Task: estimate the DD-PBE0 on HSE06 geometries result for the lithium-gold pair (Li(i)–Au(Si)) in diamond cubic Si [Fd-3m] (charge +1, spin 3/2, about C3v symmetry, nucleus: Si with 4 Si at 2.36 Å, 5.96 Å from the atom with the most spin, mean of 6 alike) (remark: the ground state is unsure; the isotropic part lacks core polarization).
Answer: A_iso(²⁹Si) -5.50 MHz and ²⁹Si anisotropic hyperfine parameter b (with A∥ = a + 2b) -1.52 MHz

Task: estimate the PBEsol on HSE06 geometries result for the phosphorus-beryllium pair (P(Si)–Be(Si)) in 4H-SiC (4H polytype, charge 0, spin 1/2, on the hexagonal site of Si and the quasi-cubic site of Si, about C1 symmetry, nucleus: Si with 4 C at 1.86 to 1.90 Å, 1.86 Å from the atom with the most spin, the 2nd highest in isotropic coupling's size of 3 such) (remark: the isotropic part lacks core polarization).
Answer: A_iso(²⁹Si) 16.5 MHz and ²⁹Si anisotropic hyperfine parameter b (with A∥ = a + 2b) 0.32 MHz